First-principles data

We ran GGA-PBEsol on the (101) Nb3Si2 surface in P4/mbm, No. 127 (7.7 Å film) and found that its density of states within about 0.2 eV of the Fermi level is 0.685 states/eV per atom.
When the (010) PdNi2Ge2 surface in Pm, No. 6 (9.2 Å film) is calculated with r²SCAN, the density of states within about 0.2 eV of the Fermi level is 0.532 states/eV per atom.
We ran r²SCAN on the (001) LaNiAu2 surface in Cmcm, No. 63 (7.5 Å film) and found that its density of states within about 0.2 eV of the Fermi level is 0.624 states/eV per atom.
When ZrAg2 in I4/mmm is calculated with TM, the density of states within about 0.2 eV of the Fermi level is 0.556 states/eV per atom and the mean Fermi velocity is 2.365 10⁵ m/s.
We ran HSE on Ta4AlSi in I422, No. 97 and found that its density of states within about 0.2 eV of the Fermi level is 0.463 states/eV per atom.
When the (010) surface of La2NiSb in Pnma (9.0 Å film) is calculated with HSE, the density of states within about 0.2 eV of the Fermi level is 0.639 states/eV per atom.
When the (010) Y2RhSn surface in P2_1/m, No. 11 (3.9 Å film) is calculated with GGA-PBEsol, the density of states within about 0.2 eV of the Fermi level is 0.789 states/eV per atom.
We ran GGA-PBEsol on the (110) TaPd5Al4 surface in P4/mmm, No. 123 (6.3 Å film) and found that its density of states within about 0.2 eV of the Fermi level is 0.409 states/eV per atom.
When the (010) La5FeAg2 surface in Pbam, No. 55 (12.2 Å film) is calculated with MS-PBEl, the density of states within about 0.2 eV of the Fermi level is 0.910 states/eV per atom.
When the (110) RuRh3 surface in P4/mmm, No. 123 (3.8 Å film) is calculated with r²SCAN, the density of states within about 0.2 eV of the Fermi level is 1.932 states/eV per atom.
When the (010) Au4ZnGe surface in Fddd, No. 70 (8.9 Å film) is calculated with vdW-DF2, the density of states within about 0.2 eV of the Fermi level is 0.383 states/eV per atom.
When the (001) Ti5VRh6 surface in Immm, No. 71 (18.1 Å film) is calculated with r²SCAN, the density of states within about 0.2 eV of the Fermi level is 0.729 states/eV per atom.
When a slab cut parallel to the (001) plane of Y3Cu2Zn4 (about 8 Å thick (on the ordered crystal's own axes)) is calculated with DFT-LDA, the density of states within about 0.2 eV of the Fermi level is 0.955 states/eV per atom.
When the (100) PdAu2Al6 surface in Immm, No. 71 (6.3 Å film) is calculated with HSE (remark: doubtful), the density of states within about 0.2 eV of the Fermi level is 0.255 states/eV per atom.
When the (10-10) Nb2FeGa3 surface in P6_3/mmc, No. 194 (13.1 Å film) is calculated with HSE, the density of states within about 0.2 eV of the Fermi level is 0.287 states/eV per atom, the spin polarisation near the Fermi level is 10.19 % and the largest spin moment on one atom is 2.855 μB.
We ran rev-vdW-DF2 on the (001) surface of LaIrIn2 in Cmcm (8.1 Å film) and found that its density of states within about 0.2 eV of the Fermi level is 0.737 states/eV per atom.